{"formula": "a-InGaZnO4", "case": "Ga atom (with a share of the trapped electrons; neighbours O at 1.84, 1.88 and 1.89 Å; nearest metal In at 2.63 Å; 2.2 Å from the defect) at an O vacancy holding one H (charge -1; as H on metal; the missing O was bonded to 1 In and 3 Ga; nearest metals Ga at 2.0 Å, Ga at 2.2 Å, Ga at 2.5 Å, In at 2.5 Å and In at 2.9 Å)", "xc": "r2SCAN", "remark": "not checked against measurements; a learned potential made the glass; metals trap two of the electrons, and in HSE06 such forms are almost never as stable as charge +1; without the cell's charged background, about 0.2 eV higher per unit of positive charge; with the core hole its sign may differ", "Ga 1s BE shift (initial state only) vs. mean Ga BE of the defect-free film [eV]": 0.17, "initial-state Ga 1s core-level shift (CLS) from the same atom's binding energy in the pristine structure [eV]": 0.06}